intermetallic MnAu3Zn2 (space group P4/mmm) by r2SCAN => Mn 3d projected DOS at the Fermi level (states/eV per Mn atom) 0.33, Au 5d projected DOS at the Fermi level (states/eV per Au atom) 0.059, Zn 3d projected DOS at the Fermi level (states/eV per Zn atom) 0.005